| compound | symmetry | system | method | remark | surface formation energy [J/m^2] |
|---|---|---|---|---|---|
| (110) CaSn₂S₃ surface | I4/mmm | film thickness 5.7 Å | GGA-PBEsol | - | 0.21 |
| (112̄0) YbAl₂Si₂ surface | P3̄m1 | film thickness 12.4 Å | HSE06 hybrid DFT | doubtful: it includes the strain energy of another functional's geometry | 1.02 |
| (110) TiNb₂Mo surface | F4̄3m | film thickness 6.8 Å | mBEEF | doubtful: it includes the strain energy of another functional's geometry | 2.18 |
| (010) SrSnS₂ surface | Cm | film thickness 5.9 Å | DFT-LDA | doubtful: it includes the strain energy of another functional's geometry | 0.32 |
| Ba2GeO4 | I4/mmm | (001) surface, 6.5 Å film | r2SCAN meta-GGA | - | 0.38 |
| (101̄0) LuPtSn surface | P6̄2m | film thickness 12.8 Å | PET-OMat-S (machine-learned potential) | - | 1.16 |
| potassium trifluorostannate(II) (KSnF₃) | R3̄ | (101̄1)-oriented surface, film thickness 21.4 Å | DFT-LDA | doubtful: it includes the strain energy of another functional's geometry | 0.45 |
| (110) ScPdNiGa surface | F4̄3m | film thickness 10.9 Å | r²SCAN-L | doubtful: it includes the strain energy of another functional's geometry | 1.24 |
| (100) Zr₆PdIn surface | I4/mmm | film thickness 8.8 Å | GGA-PBEsol | - | 1.66 |
| (001) MgIn₈ surface | I4/mmm | film thickness 7.3 Å | BEEF-vdW | - | 0.33 |
| Al2BP3 | Imm2 | (100) surface, 3.6 Å film | HSE06 hybrid DFT | - | 0.74 |
| Mn2AgAl3 | P4/mmm | (110) surface, 7.8 Å film | r2SCAN meta-GGA | - | 1.49 |